compound & space group & case & method & remark & result & experiment \\
\hline
TaNbCN & No. 186 & neutral Nb monovacancy, biaxially strained by -0.8% in the (0001) plane, cell of 32 atoms & PBEsol & - & average outward breathing displacement of the defect's nearest neighbours 0.018 Å; largest displacement of a host atom 0.195 Å & - \\
cassiterite (SnO$_{2}$) & - & (0 0 1) surface, 8.0 Å thick & SCAN & - & EA 5.83 eV & SnO2 (P42/mnm): electron affinity = 4.9 eV \\
AlB$_{2}$P$_{3}$ (1 1 0) surface & No. 36 & 10.3 Å thick & r2SCAN+D4 & - & ionization potential 5.33 eV & - \\
rutile MnF$_{2}$ & No. 136 & Se replacing F, on 1 of 16 sublattice sites & RPBE & doubtful & total spin moment m$_{s}$ of the cell 0.236 μB; maximum site-projected spin moment 4.632 μB & - \\
ilmenite-type NaNbO$_{3}$ (10-11) surface & - & 13.4 Å thick & r2SCAN & - & EA 2.58 eV & - \\
Hf$_{5}$ZrSi$_{2}$O$_{16}$ & No. 119 & - & MACE-MPA-0+D3(BJ) (machine-learned potential) & - & polycrystalline shear wave velocity 3.294 km s⁻¹; Θ$_{D}$ (elastic) 502.2 K & - \\
CeTiS$_{2}$ (11-20) surface & No. 166 & 7.5 Å thick & PBEsol & - & E$_{vac}$ − E$_{F}$ 2.96 eV & - \\
sulvanite Cu3NbS4 & P-43m & Ta substituting for Nb, 1 in 4 & PBEsol & - & substitutional energy -0.03 eV & - \\